Task: estimate the revTPSS result for a Be atom occupying an Al lattice site (site 4 of 6) in Al3 As2 Sb1 (Pm, #6) (1 in 12).
Answer: calculated widest gap near the Fermi level 0.742 eV and calculated gap between filled and empty levels 0.000 eV

Task: estimate the r2SCAN result for a neutral Mg monovacancy (next to 4 Ga and 8 Mg) in Ga1 In2 Mg5 (C2/m, #12) (32-atom cell).
Answer: mean outward shift of the defect site's first shell of neighbours -0.053 Å and largest shift of a host atom 0.170 Å

Task: estimate the PBEsol result for Ba1 S3 Sc2 (P-3m1, #164).
Answer: volume 20.6 Å³ per atom

Q: What does r2SCAN give for Sn substituting for Ni in B2 NiAl (Pm-3m) (1 in 16)?
A: The density of states within about 0.4 eV of the Fermi level is 0.358 states/eV per atom.

Task: estimate the SCAN+rVV10 result for Ti4MoSi3 (Cmmm).
Answer: density of states within about 0.4 eV of the Fermi level 0.727 states/eV per atom

Q: What does PBEsol give for an As atom occupying a Si lattice site (site 1 of 2) in P4 Pd1 Si3 (I-42m, #121) (1 in 12)?
A: The substitution energy is 1.69 eV.

Task: estimate the EAM (force field) result for ordered W0.625Mo0.375 (R32, #155).
Answer: volume 16.6 Å³ per atom

Q: What does PET-OMat-S (machine-learned potential) give for an Al atom occupying a Zn lattice site (next to 4 Ir and 6 Zn) in Ir5 Sr1 Zn7 (C2, #5) (1 in 14)?
A: The substitution energy is -0.71 eV.

Task: estimate the r2SCAN+D4+SOC result for a P atom occupying a S lattice site (site 2 of 2) in Ga1 In7 S2 Se6 (Pm, #6) (1 in 4) (remark: doubtful: it includes the strain energy of another functional's geometry).
Answer: substitution energy 2.13 eV

Q: What does HSE06 give for Mg2GeO4 (Fddd)?
A: The energy of formation is -2.30 eV per atom.

Q: What does LDA give for Ca1 I4 Li2 (C2/m, #12)?
A: The calculated band gap is 3.72 eV.

Q: What does PBEsol give for Mg3ZnSi4N8 (P1)?
A: The calculated widest gap near the Fermi level is 3.701 eV and the calculated gap between filled and empty levels is 3.701 eV.

Task: estimate the SevenNet-l3i5 (machine-learned potential) result for Al substituting for Ni in MnFe2Ni (P4mm) (1 in 9).
Answer: substitution energy -1.19 eV

Q: What does r2SCAN give for the (1 0 0) face of P1 Sb2 Y3 (I4/mmm, #139) (6.3 Å film)?
A: The mean distance to the nearest neighbour is 2.891 Å, the distance between the film's outermost nuclei is 4.693 Å and the shortest distance between two atoms is 2.757 Å.

Q: What does HSE06 give for Ag2Al (C2/c)?
A: The calculated band gap is 0.00 eV.

Task: estimate the HISS result for a nanosheet of Hf1 Se4 Te1.
Answer: calculated widest gap near the Fermi level 1.599 eV and calculated gap between filled and empty levels 1.599 eV

Task: estimate the HSE06+D3(BJ) result for a nanosheet of Mo2 Re1 Se6 (Cm, #8) (2 layers).
Answer: calculated band gap 0.00 eV

Task: estimate the GW (G0W0@r2SCAN) result for an Y atom occupying a Nb lattice site in ilmenite-type lithium metaniobate (1 in 8).
Answer: calculated widest gap near the Fermi level 5.687 eV and calculated gap between filled and empty levels 5.687 eV
In the lab, undoped LiNbO3 (R3c) shows a band gap of 4.0 eV (approximate).

Task: estimate the LDA result for a neutral Sb antisite on the Ga site (site 1 of 2) in ordered In0.5Ga0.5Sb (R3m, #160) (32-atom cell).
Answer: density of states within about 0.4 eV of the Fermi level 0.154 states/eV per atom

Task: estimate the optB86b-vdW result for C substituting for N (site 2 of 8) in Hf3Zr4TiN8 (P3m1) (4.17% C).
Answer: density of states within about 0.4 eV of the Fermi level 0.280 states/eV per atom

Task: estimate the HSE06 result for tetragonal hafnium(IV) oxide.
Answer: calculated widest gap near the Fermi level 6.335 eV and calculated gap between filled and empty levels 6.335 eV
Experimentally, HfO2 (monoclinic, P21/c) has a band gap of 5.8 eV.

Task: estimate the HSE06 result for an O atom occupying a C lattice site (next to 4 Hf and 2 Zr) in C3 Hf1 Zr2 (I4/mmm, #139) (1 in 15).
Answer: density of states within about 0.4 eV of the Fermi level 0.124 states/eV per atom

Q: What does HSE06 give for a neutral Sn vacancy (site 1 of 3) in SnSi3 (P3m1) (36-atom cell)?
A: The density of states within about 0.4 eV of the Fermi level is 0.176 states/eV per atom.

Q: What does r2SCAN+SOC give for a neutral In antisite on the Al site in ordered In0.6Al0.4N (R-3m, #166) (70-atom cell, from the pure elements)?
A: The defect formation energy is 2.94 eV.

Task: estimate the r2SCAN result for a neutral Pd antisite on the Pt site (site 3 of 5) in Ga1 Pd3 Pt12 (P4/mmm, #123) (32-atom cell).
Answer: mean outward shift of the defect site's first shell of neighbours 0.001 Å and largest shift of a host atom 0.015 Å

Q: What does HSE12 give for a neutral Te monovacancy (site 3 of 3) in Hf2 Nb1 S3 Te3 (P3m1, #156) (36-atom cell)?
A: The density of states within about 0.4 eV of the Fermi level is 0.351 states/eV per atom.

Q: What does HSE06 give for neutral Li at an interstitial site in B5 N4 P1 (Imm2, #44) (70-atom cell, from the pure elements) (remark: doubtful: it includes the strain energy of another functional's geometry)?
A: The defect formation energy is 5.26 eV.

Task: estimate the PBEsol result for a P atom occupying a S lattice site (site 4 of 5) in Mg1 Pb3 S4 (C2/m, #12) (1 in 24).
Answer: calculated gap between filled and empty levels 0.000 eV

Q: What does SevenNet-0 (machine-learned potential) give for the (100) surface of MgZn2SSe2 (I-4m2) (7.9 Å film)?
A: The surface energy is 0.40 J/m².

Task: estimate the PBEsol result for the (1 0 0) face of Fe1 Mn1 Si2 (P2_1, #4) (13.3 Å film).
Answer: surface energy 2.53 J/m²

Task: estimate the r2SCAN result for the (0 0 1) face of Cu4 Pd4 Pt1 (I4/mmm, #139) (3.7 Å film).
Answer: surface energy 1.77 J/m²

Task: estimate the r2SCAN result for Ti2Pt6CuAg3 (Cm).
Answer: density 14.95 g/cm³, mean distance to the nearest neighbour 2.696 Å, lattice constant a 8.084 Å, lattice constant b 7.534 Å, lattice constant c 6.358 Å and β of the conventional cell 108.5 °